Simulation summary

We ran PET-MAD-S 1.6 (machine-learned potential) on the (100) surface of SrPtZn in P4/nmm (10.8 Å film) and found that its surface energy is 0.92 J/m².
When tetragonal BiTeS₂O in No. 129 is calculated with DFT-PBEsol, the density of states within about 0.4 eV of the Fermi level is 0.185 states/eV per atom.
When orthorhombic Hf₂Zn₂Ga in No. 65 is calculated with PET-MAD-S 1.6 (machine-learned potential) (remark: without LO-TO splitting), the highest zone-center phonon is 262 cm⁻¹.
When Cs2PbCl6 in P-3m1 is calculated with SevenNet-l3i5 (machine-learned potential) (remark: doubtful: it relaxed to a cell whose proportions differ from the given one's by over 8%; without LO-TO splitting), the highest zone-center phonon is 257 cm⁻¹.